distorted, bare (100) slab of cubic TaN, surface Ta atom (bonded to 5 N, and to Mo of the adsorbate; 0.5 Å below the adsorbate-free surface's top heavy atom) beside the adsorbed product of the step MoO2Cl2 → MoO2Cl* + Cl*, coverage 0.65 × 10¹⁴ cm⁻²; r2SCAN ΔSCF on r2SCAN+rVV10 geometries (remark: its lab check passed, but had no case like this; the thin slab distorts; the surface is metastable, as it has a lower form; the program warned about the relaxation's electronic state; the slab is probably too thin, so it may be 0.4 eV off; its calibration, in a metal, may not carry over; the product may have lower forms); core-level Ta 4f7/2 binding energy (from the Fermi level, calibrated to one measured line) 23.50 eV
bare Ta(110), surface Ta atom (bonded to 10 Ta, and to Cl of the adsorbate; 0.1 Å above the adsorbate-free surface's top heavy atom; one of 6 alike) beside the adsorbed product of the step TiCl3* → TiCl2* + Cl* (earlier: TiCl4 dissociates at its bond to Cl), coverage 0.81 per nm²; r2SCAN ΔSCF on r2SCAN+rVV10 geometries (remark: its lab check passed, but had no case like this; may be in another magnetic state; the product may have lower forms); core-level Ta 4f7/2 binding energy (from the Fermi level, calibrated to one measured line) 22.10 eV; core-level Ta 4f7/2 binding-energy shift (relative to the substrate's own line) 0.53 eV; initial-state part of the Ta 4f7/2 shift (relative to the substrate's own line) 0.61 eV; final-state (screening) part of the Ta 4f7/2 shift (relative to the substrate's own line) -0.08 eV